Computed values

optB88-vdW//rev-vdW-DF2 predicts that the reaction Sc(MeCp)3(g) + 3 AlH3(N(CH3)3)(g) → Al3Sc(s) + 3 cyclo[C(CH2)CHCHCHCH](g) + 3 N(CH3)3(g) + 6 H2(g) (remark: this method missed its lab check, putting depositions too far uphill) has an electronic reaction energy of 6.05 eV, a reaction free energy with each gas at 1 bar (200 °C) of 0.45 eV, a reaction free energy with each gas at 1 bar (300 °C) of -0.57 eV and a reaction free energy with each gas at 1 bar (400 °C) of -1.60 eV.